Computed values

Zn2HfO4 [Pbam], Ta substituting for Hf, 1 in 4 by DFT (r2SCAN) → net spin moment of the cell 0.936 μB, largest spin moment on one atom 0.656 μB
LiNbO3-type nickel titanate, substitutional nitrogen impurity at the oxygen site, 1 in 24 by r²SCAN+rVV10 (remark: not the ground state) → net spin moment of the cell 15 μB, largest spin moment on one atom 1.650 μB
orthorhombic CsGdZnTe3 [#63], neutral gadolinium vacancy, 36-atom cell by DFT (r2SCAN) (remark: doubtful) → net spin moment of the cell 36.75 μB, largest spin moment on one atom 7.050 μB
alpha-magnesium sesquicarbide, substitutional gold impurity at the magnesium site, 1 in 12 by PBEsol+D3(BJ) (remark: doubtful) → net spin moment of the cell 0.392 μB, largest spin moment on one atom 0.056 μB
delafossite ScCuO2 [#166], substitutional arsenic impurity at the copper site, 1 in 7 by DFT (PBEsol) → net spin moment of the cell 2 μB
wolframite-type scandium niobate [#13], substitutional gold impurity at the scandium site, 1 in 4 by DFT (r2SCAN) → net spin moment of the cell 2 μB, largest spin moment on one atom 0.915 μB
geikielite (magnesium titanate) [#148], substitutional copper impurity at the titanium site, 25% Cu by DFT (r2SCAN) → net spin moment of the cell 1 μB, largest spin moment on one atom 0.561 μB
monoclinic ScIn2AlO6 [#12], substitutional manganese impurity at the scandium site, 1 in 4 by DFT (r2SCAN) → net spin moment of the cell 4 μB, largest spin moment on one atom 3.470 μB
monoclinic ordered In0.6Ga0.4N [#8], neutral indium vacancy (site 1 of 3), 30-atom cell by HSE12s → net spin moment of the cell 3 μB, largest spin moment on one atom 0.602 μB
trigonal Pb3Zr2TiO9 [#156], neutral lithium interstitial defect, 30-atom cell by DFT (PBEsol) (remark: doubtful) → net spin moment of the cell 0.409 μB, largest spin moment on one atom 0.168 μB
monoclinic RbGeBr2I [#11], neutral iodine-on-germanium antisite, 30-atom cell by DFT (PBEsol) → net spin moment of the cell 1 μB, largest spin moment on one atom 0.184 μB
monoclinic CaCoF5 [#15], neutral interstitial cobalt, 28-atom cell by SOGGA (remark: not the ground state) → net spin moment of the cell 17 μB, largest spin moment on one atom 2.996 μB
SrHfO3 [R-3], neutral Sr vacancy, 30-atom cell by DFT-LDA → net spin moment of the cell 2 μB, largest spin moment on one atom 0.172 μB
triclinic CaCuW2O8 [#2], substitutional phosphorus impurity at the oxygen site (site 4 of 4), 1 in 32 by DFT (PBEsol) → net spin moment of the cell 3 μB, largest spin moment on one atom 0.514 μB
Zr3GeO8 [I-42m], Sr substituting for Zr (8-fold site), 1 in 6 by DFT (r2SCAN) → net spin moment of the cell 2 μB, largest spin moment on one atom 0.352 μB
SnGe3Si6 [Cm], neutral Si vacancy (site 6 of 6), 30-atom cell by DFT (r2SCAN) (remark: doubtful: the moment doesn't fit the electron count, so bands are partly filled on this k-mesh) → net spin moment of the cell 0.667 μB, largest spin moment on one atom 0.096 μB
tetragonal Ba2F2BrI [#99], substitutional sulfur impurity at the bromine site, 1 in 4 by DFT-LDA → net spin moment of the cell 1 μB
TaTe4 [C2/c], Co substituting for Ta, 1 in 6 by DFT (PBEsol) (remark: doubtful: the moment doesn't fit the electron count, so bands are partly filled on this k-mesh) → net spin moment of the cell 2.951 μB, largest spin moment on one atom 1.770 μB
Sn3PtS7Te [R3m], Cr substituting for Pt, 1 in 4 by DD-r²SCANH → net spin moment of the cell 2 μB, largest spin moment on one atom 2.941 μB
cubic nickel oxide (NiO) [#225], substitutional gold impurity at the nickel site, 3.7% Au by v2-sregTM (remark: not the ground state; doubtful: the moment doesn't fit the electron count, so bands are partly filled on this k-mesh) → net spin moment of the cell 50.65 μB, largest spin moment on one atom 1.663 μB
triclinic Ac2MnO2Se2 [#2], neutral oxygen vacancy, 28-atom cell by DFT (r2SCAN) → net spin moment of the cell 0.000 μB, largest spin moment on one atom 4.229 μB
layered lithium niobite, substitutional antimony impurity at the lithium site, 1 in 8 by DFT-LDA → net spin moment of the cell 1.999 μB, largest spin moment on one atom 0.496 μB
monoclinic ordered In0.75Al0.25As [#8], substitutional iron impurity at the aluminum site (site 2 of 2), 1 in 6 by hybrid DFT (HSE06) → net spin moment of the cell 5 μB, largest spin moment on one atom 3.857 μB
CoSb2O6 [P-31m], neutral Sb vacancy, 27-atom cell by DFT (r2SCAN) (remark: not the ground state) → net spin moment of the cell 10 μB, largest spin moment on one atom 2.515 μB
trigonal Ga2BP3 [#156], neutral boron vacancy (site 1 of 2), 48-atom cell by DFT (r2SCAN) (remark: doubtful: the moment doesn't fit the electron count, so bands are partly filled on this k-mesh) → net spin moment of the cell 0.556 μB, largest spin moment on one atom 0.068 μB
monoclinic InGaSTe [#6], neutral indium vacancy (next to 1 In and 3 Te), 32-atom cell by DFT (r2SCAN) (remark: doubtful) → net spin moment of the cell 1 μB
NbWCo6 [P-6m2], neutral Co vacancy (site 2 of 2), 24-atom cell by DFT (PBEsol) (remark: doubtful) → net spin moment of the cell 0.950 μB
zinc-blende magnesium telluride, substitutional bromine impurity at the tellurium site, 1 in 27 by DFT (r2SCAN) (remark: doubtful) → net spin moment of the cell 0.000 μB, largest spin moment on one atom 0.000 μB
Al2O3 [Pm], Hg substituting for Al (site 6 of 6), 1 in 12 by r²SCAN+rVV10 → net spin moment of the cell 1 μB, largest spin moment on one atom 0.252 μB
orthorhombic SnGeSi10 [#25], substitutional phosphorus impurity at the silicon site (site 8 of 10), 1 in 20 by DFT-LDA (remark: doubtful) → net spin moment of the cell 0.086 μB, largest spin moment on one atom 0.025 μB
orthorhombic PNF2 [#36], substitutional molybdenum impurity at the phosphorus site, 1 in 8 by optB88-vdW → net spin moment of the cell 1 μB, largest spin moment on one atom 0.716 μB
orthorhombic RbTl3I4 [#65], neutral hydrogen interstitial defect, 32-atom cell by DFT-LDA → net spin moment of the cell 1 μB, largest spin moment on one atom 0.379 μB